{"compound": "intermetallic La₃Sc", "space_group": "I4/mmm", "method": "DFT-r2SCAN", "NN La–La separation [Å]": 3.59, "La–Sc nearest-neighbor distance [Å]": 3.59}
{"compound": "intermetallic Hf₄Co₂Bi₅", "space_group": "P2/m", "method": "r²SCAN+rVV10", "mean atomic volume [Å³ per atom]": 26.9}
{"compound": "intermetallic BaSn₂", "space_group": "P6₃/mmc", "method": "DFT-r2SCAN", "L*": 75, "CIELAB a*": -1, "color parameter b*": -2, "chroma C*": 2}
{"compound": "AgMoO₂(PO₄)", "space_group": "P2₁/c", "method": "r²SCAN shifted to the HSE06 gap", "direct-transition absorption onset at α = 1 × 10⁴ cm⁻¹ [eV]": 3.41, "computed absorption onset relative to the band gap [eV]": 0.06, "direct-transition absorption onset at α = 10 × 10⁴ cm⁻¹ [eV]": 3.66, "coefficient of direct absorption for 589 nm light [per μm]": 0.00, "maximum theoretical PV efficiency for a 0.5-micrometer-thick absorber (direct absorption only) [%]": 1.7}